Calculated properties

adsorbed COOH on Al/Ru-terminated RuAl(110)
functional: RPBE//rev-vdW-DF2
remark: the same calculation in rev-vdW-DF2 missed its lab check
reaction energy to form it from the gases H2O, CH4 and H2: 1.77 eV

*IrF6 → *IrF5 + *F on CO*-precovered Ir(211), 7.3 CO* nm⁻², lateral cell area: 1.09 nm²
functional: r2SCAN+rVV10//rev-vdW-DF2
remark: the same calculation in rev-vdW-DF2 missed its lab check on clean surfaces' barriers; the layer has a lower arrangement that the search missed; the barrier may be too high, as the path starts above the reactants' lowest state; the layer rearranges into a higher form than its reference, and a lower one may exist; it binds differently on the clean surface
change in apparent activation energy relative to the clean surface, both measured from the gas phase: 1.13 eV